Computed values

DFT (PBEsol) predicts that the band of the symmetric Mo-N stretch of N bonded to two C and two Mo (mixed with the motion of the slab's own bonds; one mode per cell) at the reacting site before the step NMe2* → NMe* + CH3* (earlier: NMe2 is adsorbed alone) on clean (110) surface of molybdenum (1.1 nm² supercell) (remark: such values missed their lab check in r2SCAN+rVV10) has a harmonic wavenumber of 319 cm-1.

RPBE gives RuAl (CsCl prototype), Σ3 (111)[1-10] symmetric tilt grain boundary, Zn on Al site (solute coverage of one atom per 0.62 nm²) (remark: not checked against measurements) a segregation energy from a substitutional site in bulk RuAl (negative if bound) (most stable site) of -0.64 eV.

DFT (r2SCAN) predicts that the 13 O atoms (those within 4 Å of the defect) at an O vacancy (charge +2; the missing O was bonded to 1 In and 2 Zn; nearest metals Zn at 2.0 Å, Zn at 2.1 Å, In at 2.3 Å, Zn at 3.2 Å and In at 3.6 Å) in amorphous indium-zinc oxide (5:1 In:Zn) (remark: not checked against measurements; a learned potential made the glass; without the cell's charged background, about 0.2 eV higher per unit of positive charge) has a mean initial-state O 1s binding-energy shift (relative to the same atoms without the defect) of 0.25 eV.

DFT (r2SCAN) gives an O atom (bonded to 1 In and 2 Ga; 3.04 Å from the defect) at an O vacancy with one H 2.3 Å away (charge -1; as H on metal; the missing O was bonded to 3 In and 1 Ga; the metals nearest to the vacant site are In at 1.9 Å, In at 1.9 Å, Ga at 2.1 Å, In at 2.6 Å and Ga at 3.6 Å) in amorphous form of InGaZnO<sub>4</sub> (remark: such values missed their lab check; a learned potential made the glass; it may ionize in a larger cell; metals trap two of the electrons, and in HSE06 such forms are almost never as stable as charge +1) a quadrupole coupling C_Q of ¹⁷O of 5.88 MHz and a field-gradient asymmetry η of 0.75.

harmonic transition-state theory on RPBE//rev-vdW-DF2 predicts that surface decomposition of CH<sub>3</sub>CHCH<sub>2</sub>N(CH<sub>3</sub>)CH<sub>3</sub>* to CH<sub>3</sub>CHCHN(CH<sub>3</sub>)CH<sub>3</sub>* + H* on the Al termination of Ni<sub>2</sub>Al<sub>3</sub>(10-11) has a log10 of the forward rate constant in s⁻¹ (200 °C) of 3.9, a log10 of the forward rate constant in s⁻¹ (300 °C) of 5.8, a log10 of the forward rate constant in s⁻¹ (400 °C) of 7.2 and a log10 of the backward rate constant in s⁻¹ (300 °C, per site at unit coverages) of 4.4.

DD-r2SCAN gives a beryllium-site vacancy (V<sub>Be</sub>) in wurtzite BeO (P6<sub>3</sub>mc) (μ<sub>tot</sub>(q = 0) = 2 μB, μ<sub>tot</sub>(q = -1) = 1 μB) (remark: such values missed their lab check) a relaxation energy (charge 0, from the geometry of charge -1) of 1.37 eV, a Huang Rhys factor (charge 0, from the geometry of charge -1) of 14, an effective phonon energy (charge 0, along the 0/-1 configuration coordinate) of 91 meV, a relaxation energy (charge -1, from the geometry of charge 0) of 1.49 eV, a Huang Rhys factor (charge -1, from the geometry of charge 0) of 14 and an effective phonon energy (charge -1, along the 0/-1 configuration coordinate) of 103 meV.

DD-r2SCAN gives a fluorine–gallium defect pair (F<sub>O</sub>–Ga<sub>Mg</sub>) in MgO (magnesium oxide) (Fm-3m) (most stable configuration of each charge state) (remark: the pair may not be bound; not checked against measurements) a lowest principal value of the elastic dipole (positive if it expands the crystal) (charge +2, Fermi level at the valence band top) of 2.8 eV, a middle principal value of the elastic dipole (positive if it expands the crystal) (charge +2, Fermi level at the valence band top) of 2.8 eV and a highest principal value of the elastic dipole (positive if it expands the crystal) (charge +2, Fermi level at the valence band top) of 5.3 eV.

B3LYP-D4/C-PCM with 12 explicit outer waters gives Au(NH<sub>2</sub>OH)<sub>2</sub>⁺ (aq) (linear, singlet, ligand bound by 2 amine N, protonated at O on N ×2; ligand, in any protonation state: hydroxylamine) a mean bond length from Au to the ligand's amine N of 2.062 Å, a number of hydrogen bonds donated to the outer waters of 5 and a number of hydrogen bonds accepted from the outer waters of 2.